DFT results

| Formula | Symmetry | Case | Method | Remark | Result |
|---|---|---|---|---|---|
| beta-tin Si | I41/amd | (001) surface, 7.2 Å film | r²SCAN | doubtful | density of states within about 0.2 eV of the Fermi energy 0.366 states/eV per atom |
| (110) AlMn2Zn surface | P4/mmm | slab thickness = 7.7 Å | PET-OMat-S (machine-learned potential) | - | surface energy 1.67 J/m2 |
| hafnium(IV) selenide (HfSe2) | - | Br on the Se site in a sheet, 7.14% Br doping | GGA-PBE | doubtful | work function 4.92 eV |
| strontium titanium trioxide (SrTiO3) | P4mm | Sc on the Ti site, 25% Sc doping | LDA | - | lattice parameter a 3.902 angstrom; c lattice constant 3.905 angstrom; average distance from the dopant site to its 6 nearest neighbors 2.020 angstrom; relative change in volume per atom 3.527 % |
| Hf2S3Se5Sn2 | - | two-dimensional (2D) nanosheet | PET-OMat-S (machine-learned potential) | - | ΔE_mix vs. isostructural 2D HfSnSe4 and 2D HfSnS4 -3.021 meV/atom |
| In3AsSb2 | P-3m1 | - | GGA-PBEsol | - | density of states within about 0.4 eV of the Fermi energy 0.485 states/eV per atom |
| chalcopyrite CuAlSe2 | I-42d | Be substituting for Al, 1 in 8 | LDA | - | lattice parameter a 5.466 angstrom; c lattice constant 10.91 angstrom; average distance from the dopant site to its 4 nearest neighbors 2.228 angstrom; relative change in volume per atom -1.802 % |
| LiNbO3 | C2/m | - | GGA-PBEsol | - | average distance between Nb and its 6 nearest neighbours 1.985 angstrom |
| (10-10) 2H delafossite copper(I) gallium oxide surface | - | slab thickness = 7.6 Å | B3LYP+D4 | - | ionisation energy 5.79 eV |
| SSeW | R3m | two-dimensional (2D) nanosheet, 3-layer-thick film | rSCAN | doubtful | E_vac − E_CBM 5.27 eV |
| C5GeSi6 | P1 | neutral C antisite on the Si site (site 3 of 6), 36 atoms/cell | GGA-PBEsol | - | density of states within about 0.4 eV of the Fermi energy 0.091 states/eV per atom |
| lithium iodide (LiI) | - | (110)-oriented film, ~10 Å thick, outermost Li replaced by Na | GGA-PBEsol | - | theoretical smallest direct gap 3.209 eV |
| MoSSe | P63mc | two-dimensional (2D) nanosheet, 1 monolayer | LDA | doubtful | ionisation energy 6.25 eV |
| BiSbSe2Te | R-3m | two-dimensional (2D) nanosheet, 3-layer-thick film | PBE+D3(BJ) | - | cleavage energy Ecl 0.43 J/m2 |
| BaPt2S3 | P41212 | Ca on the Ba site, 1 of 4 replaced | PET-OMat-S (machine-learned potential) | - | substitutional energy 0.86 eV |
| tetragonal zirconium oxide sulfide | P4/nmm | - | r²SCAN | - | E_f -2.81 eV atom⁻¹ |
| (001) B20 cobalt monogermanide surface | P213 | slab thickness = 7.0 Å | PET-OMAD-S (machine-learned potential) | - | surface energy 1.51 J/m2 |
| MnP2Se6Sn | - | two-dimensional (2D) nanosheet | HSE06 | - | theoretical band gap 1.64 eV |
| AuTa2Zr | Ama2 | - | RPBE | - | density of states within about 0.4 eV of the Fermi energy 0.792 states/eV per atom |
| GeBiSbTe4 | R3m | sheet, 1 layer | LAK | doubtful: it includes the strain energy of another functional's geometry | E_f -0.01 eV atom⁻¹ |
| CSnZr2 MAX phase | - | Cl on the C site, 1 of 8 replaced | GGA-PBE | - | substitutional energy 1.65 eV |
| (11-20) AlBN2 surface | R3m | slab thickness = 4.3 Å | HSE03 | - | theoretical band gap 1.92 eV |
| Ga2InSe3 | P3m1 | I on the Se site (site 4 of 6), 1 of 18 replaced | PBE+D3(BJ) | - | lattice parameter a 3.891 angstrom; c lattice constant 24.17 angstrom; average distance from the dopant site to its 3 nearest neighbors 2.833 angstrom; relative change in volume per atom 1.818 % |
| Fe2Ni3Zn | Pmmm | neutral Fe antisite on the Ni site (next to 4 Fe, 4 Ni and 4 Zn), 36 atoms/cell | GGA-PBEsol | - | mean radial shift ⟨Δr⟩ of the defect's first neighbours (negative if inward) 0.007 angstrom; maximum host-atom displacement Δr_max 0.026 angstrom |